Simulation summary

monoclinic Y4OsBr4 (space group C2/c)
functional: r2SCAN+rVV10
average Bader charge of Y: 1.64 e
average Bader charge of Os: -3.28 e
average Bader charge of Br: -0.81 e

orthorhombic Ti2RhPd2 (space group Cmcm)
functional: r2SCAN
absorptive part of the interband relative permittivity at 3 eV: 26
absorptive part of the interband relative permittivity at 5 eV: 10

monoclinic C20H14S2 (space group P2_1/c)
functional: r2SCAN+rVV10
V_zz at the S nucleus: 18.0 ×10²¹ V/m²
EFG asymmetry (S): 0.96
size of the S NMR quadrupolar coupling C_Q: 30.2 MHz
frequency of the uppermost S NQR line: 17.3 MHz

tetragonal RhPt2Cu (space group I4/mmm)
functional: r2SCAN
⟨V_Bader⟩(Rh): 13.8 Å^3
⟨V_Bader⟩(Pt): 16.1 Å^3
⟨V_Bader⟩(Cu): 10.0 Å^3

tetragonal Ti2CuBi3 (space group P-4m2)
functional: r2SCAN
site-resolved magnetic moment (Ti): 0.35 μB

TaRhB3 (space group Cmcm)
functional: r2SCAN
bulk modulus K: 316 GPa

trigonal Ga2Cr4O9 (space group P-3c1)
functional: r2SCAN+U
E_hull: 17 meV/atom
density ρ: 5.60 g cm⁻³

Zr5AlPb3 (space group P63/mcm)
functional: r2SCAN
⟨V_Bader⟩(Zr): 17.8 Å^3
⟨V_Bader⟩(Al): 20.6 Å^3
⟨V_Bader⟩(Pb): 30.3 Å^3

tetragonal Mg3Pd4In (space group I4/mmm)
functional: r2SCAN
450 nm reflectance: 44 %
550 nm reflectance: 59 %
633 nm reflectance: 71 %
650 nm reflectance: 74 %

hexagonal SrCuAs (space group P6_3/mmc)
functional: r2SCAN shifted to the HSE06 gap
long-wavelength refractive index: 3.33
ε_inf: 11.1
refractive index at 589 nm: 4.37
double refraction at long wavelengths: 0.555
Δn at 589 nm: 0.828
E_onset (direct absorption, α = 1/μm): 0.98 eV

monoclinic Sr3IrIn3 (space group C2/m)
functional: r2SCAN
ρλ product along the least favorable axis: 63.7 ×10⁻¹⁶ Ω m²

monoclinic Cu3In3Ta2S8 (space group C2)
functional: r2SCAN
first-neighbor distance r(Ta–S): 2.28 angstrom
first-neighbor distance r(Cu–S): 2.32 angstrom
first-neighbor distance r(In–S): 2.98 angstrom

tetragonal CaTbMo2O8 (space group I-4)
functional: r2SCAN+U
electron band mass: 5.50 m_e

orthorhombic Y2NbRu3 (space group Cmmm)
functional: r2SCAN
average Bader charge of Y: 1.53 e
average Bader charge of Nb: 1.18 e
average Bader charge of Ru: -1.41 e

CrNb3Se6 (space group P1)
functional: r2SCAN
single-crystal elastic constant C45: 1.7 GPa
single-crystal elastic constant C46: 0.8 GPa
single-crystal elastic constant C56: -4.0 GPa

tetragonal Hf2InAl (space group P4/mmm)
functional: r2SCAN
unscreened free-carrier plasma energy ħω_p: 5.43 eV
minimum principal-axis bare plasma energy ħω_p,min: 4.69 eV
energy of the lowest plasmon mode: 15.84 eV
solar absorptance at zero transmittance: 45 %
T_lum (film thickness 10 nm): 27 %
bandwidth of hyperbolic dispersion: 0.00 eV